Simulation summary

HSE06 gives Hf-site Fe in monoclinic hafnium oxide (charge -1, spin 5/2, about C1 symmetry, nucleus: Fe with 6 O at 1.96 to 2.30 Å, part of the defect and with the most spin) (remark: transition-metal guests' couplings missed their lab check; the orbital term is left out, and may be large) a smallest-magnitude eigenvalue of the iron-57 hyperfine A-tensor of -21.1 MHz, a ⁵⁷Fe hyperfine coupling constant A_2 (principal values A_1, A_2, A_3 in order of magnitude) of -21.4 MHz, a ⁵⁷Fe hyperfine A-tensor principal value (largest in magnitude) of -21.5 MHz and a core polarisation contribution to the ⁵⁷Fe Fermi contact coupling of -30.0 MHz.
HSE06 gives a Fe–H defect pair (Fe_Ga–Hᵢ) in gallium nitride (charge 0, spin 2, about Cs symmetry, nucleus: Fe with 1 H at 1.87 Å and 3 N at 1.93 to 1.94 Å, part of the defect and with the most spin) (remark: transition-metal guests' couplings missed their lab check; the orbital term is left out, and may be large) a smallest-magnitude eigenvalue of the iron-57 hyperfine A-tensor of -12.2 MHz, a ⁵⁷Fe hyperfine coupling constant A_2 (principal values A_1, A_2, A_3 in order of magnitude) of -12.5 MHz, a ⁵⁷Fe hyperfine A-tensor principal value (largest in magnitude) of -27.3 MHz and a core polarisation contribution to the ⁵⁷Fe Fermi contact coupling of -29.3 MHz.